DFT results

Compound	Symmetry	System	Functional	Remark	Result
Ba2AlTaO6	Fm-3m	started as R-3	r2SCAN+D3(BJ)	-	energy per atom referenced to the Fm-3m structure 0.01 meV per atom; Hill-averaged Poisson ratio 0.250; longitudinal sound velocity v_l (polycrystalline) 6.549 km/s; aggregate shear-wave velocity V_S 3.782 km/s; Debye temperature from elastic wave velocities 537.7 K
S2 Zr1	No. 205	-	GFN1-xTB (tight binding)	-	energy per atom referenced to the Fm-3m structure -68.21 meV per atom
Rb2S	Pnma	-	WC	doubtful: it includes the strain energy of another functional's geometry	energy per atom referenced to the Fm-3m structure 20.08 meV per atom
Cu2Te	C2/c	-	RPBE	-	energy per atom referenced to the Fm-3m structure -28.63 meV per atom
Nb1 O6 Pb2 Zr1	No. 160	-	SevenNet-0 (machine-learned potential)	-	energy per atom referenced to the Fm-3m structure -8.32 meV per atom
Ba2 Bi1 O6 Ta1	No. 12	-	PBEsol	-	energy per atom referenced to the Fm-3m structure -25.01 meV per atom
monoclinic BaBiO3	No. 12	-	PBE	-	energy per atom referenced to the Fm-3m structure -29.51 meV per atom
Al2Cu	P4/mmm	-	MACE-MPA-0 (machine-learned potential)	-	energy per atom referenced to the Fm-3m structure 161.1 meV per atom
Li3La	Pm-3m	-	PET-OMat-S (machine-learned potential)	-	energy per atom referenced to the Fm-3m structure 76.97 meV per atom
Br6 K2 Sn1	No. 14	-	r²SCAN	-	energy per atom referenced to the Fm-3m structure -16.37 meV per atom
Ba2 Bi1 O6 Sb1	No. 12	-	PW91	doubtful: it includes the strain energy of another functional's geometry	energy per atom referenced to the Fm-3m structure -11.39 meV per atom
monoclinic K2SnCl6	-	-	PBE	-	energy per atom referenced to the Fm-3m structure -13.62 meV per atom